First-principles data

When Ir2CaSr3O9 [No. 14] is calculated with r2SCAN meta-GGA, the mean Bader charge (Sr) is 1.63 e, the mean Bader charge (Ca) is 1.55 e, the mean Bader charge (Ir) is 2.02 e and the mean Bader charge (O) is -1.16 e.
We ran r2SCAN meta-GGA on BiCuOSe [P4/nmm] and found that its mean Bader charge (Bi) is 1.77 e, its mean Bader charge (Cu) is 0.38 e, its mean Bader charge (O) is -1.24 e and its mean Bader charge (Se) is -0.91 e.
When Cu3CaO4 [No. 223] is calculated with r2SCAN meta-GGA, the mean Bader charge (Ca) is 1.57 e, the mean Bader charge (Cu) is 1.03 e and the mean Bader charge (O) is -1.17 e.
We ran r²SCAN+rVV10 on CdAg2SiSe3S [No. 8] and found that its mean Bader charge (Ag) is 0.36 e, its mean Bader charge (Cd) is 0.87 e, its mean Bader charge (Si) is 2.32 e, its mean Bader charge (Se) is -0.93 e and its mean Bader charge (S) is -1.12 e.
We ran r²SCAN+rVV10 on LaBaTe4 [No. 12] and found that its mean Bader charge (Ba) is 1.39 e, its mean Bader charge (La) is 1.70 e and its mean Bader charge (Te) is -0.77 e.
When ZnSc2Y6 [No. 136] is calculated with r2SCAN meta-GGA, the mean Bader charge (Y) is 0.72 e, the mean Bader charge (Sc) is -1.09 e and the mean Bader charge (Zn) is -2.11 e.
We ran r2SCAN meta-GGA on Na3SbO3 [I-43m] and found that its mean Bader charge (Na) is 0.86 e, its mean Bader charge (Sb) is 1.68 e and its mean Bader charge (O) is -1.42 e.
When C19H13N [No. 15] is calculated with r²SCAN+rVV10, the mean Bader charge (C) is 0.03 e, the mean Bader charge (H) is 0.06 e and the mean Bader charge (N) is -1.29 e.
When CsNaHfBr6 [P-31c] is calculated with r²SCAN+rVV10, the mean Bader charge (Cs) is 0.88 e, the mean Bader charge (Na) is 0.87 e, the mean Bader charge (Hf) is 2.35 e and the mean Bader charge (Br) is -0.68 e.
We ran r²SCAN+rVV10 on Cs2PSe5 [No. 2] and found that its mean Bader charge (Cs) is 0.81 e, its mean Bader charge (P) is 0.52 e and its mean Bader charge (Se) is -0.43 e.
We ran r2SCAN meta-GGA on MnZnSn4 [I4/mcm] and found that its mean Bader charge (Mn) is 0.32 e, its mean Bader charge (Zn) is 0.01 e and its mean Bader charge (Sn) is -0.08 e.
When Ni2GeO4 (nickel germanate) [No. 227] is calculated with r²SCAN+U, the mean Bader charge (Ni) is 1.35 e, the mean Bader charge (Ge) is 2.43 e and the mean Bader charge (O) is -1.29 e.
When C4H2N5O6Rb [No. 7] is calculated with r²SCAN+rVV10, the mean Bader charge (Rb) is 0.91 e, the mean Bader charge (C) is 1.30 e, the mean Bader charge (O) is -0.77 e, the mean Bader charge (N) is -0.46 e and the mean Bader charge (H) is 0.42 e.
When La5Ni2Si [I4/mcm] is calculated with r2SCAN meta-GGA, the mean Bader charge (La) is 0.97 e, the mean Bader charge (Ni) is -1.45 e and the mean Bader charge (Si) is -1.94 e.
When AmSrRaSbO6 [No. 2] is calculated with r2SCAN meta-GGA, the mean Bader charge (Ra) is 1.60 e, the mean Bader charge (Sr) is 1.64 e, the mean Bader charge (Am) is 2.05 e, the mean Bader charge (Sb) is 3.00 e and the mean Bader charge (O) is -1.38 e.
We ran r2SCAN meta-GGA on Y2Rh2Cu [C2/c] and found that its mean Bader charge (Y) is 1.62 e, its mean Bader charge (Rh) is -1.38 e and its mean Bader charge (Cu) is -0.47 e.
When Al2FeCa2Si4BO16 [No. 2] is calculated with r²SCAN+U, the mean Bader charge (Ca) is 1.64 e, the mean Bader charge (Fe) is 1.99 e, the mean Bader charge (Al) is 2.60 e, the mean Bader charge (Si) is 3.33 e, the mean Bader charge (B) is 2.44 e and the mean Bader charge (O) is -1.64 e.
When C36H30Ge2O2 [No. 2] is calculated with r²SCAN+rVV10, the mean Bader charge (Ge) is 1.79 e, the mean Bader charge (H) is 0.05 e, the mean Bader charge (C) is -0.11 e and the mean Bader charge (O) is -0.67 e.
We ran r²SCAN+U+rVV10 on FeBr2 (ferrous bromide) [No. 12] and found that its mean Bader charge (Fe) is 1.24 e and its mean Bader charge (Br) is -0.62 e.
We ran r²SCAN+U on Y2MnCrO6 [P21/c] and found that its mean Bader charge (Y) is 2.24 e, its mean Bader charge (Mn) is 1.80 e, its mean Bader charge (Cr) is 1.85 e and its mean Bader charge (O) is -1.35 e.
We ran r2SCAN meta-GGA on ordered Sr0.5Ca0.5MgIn [No. 164] and found that its mean Bader charge (Sr) is 1.34 e, its mean Bader charge (Ca) is 1.28 e, its mean Bader charge (Mg) is 1.15 e and its mean Bader charge (In) is -2.47 e.
When Rb2C2 (rubidium acetylide) [No. 62] is calculated with r2SCAN meta-GGA, the mean Bader charge (Rb) is 0.81 e and the mean Bader charge (C) is -0.81 e.
When Co2Mn3CrP6O24 [No. 1] is calculated with r²SCAN+U, the mean Bader charge (Co) is 1.52 e, the mean Bader charge (Mn) is 2.09 e, the mean Bader charge (Cr) is 2.02 e, the mean Bader charge (P) is 3.90 e and the mean Bader charge (O) is -1.45 e.
When Bi8AuAsCl9 [P21/c] is calculated with r²SCAN+rVV10, the mean Bader charge (Bi) is 0.87 e, the mean Bader charge (Au) is -0.59 e, the mean Bader charge (As) is -0.45 e and the mean Bader charge (Cl) is -0.66 e.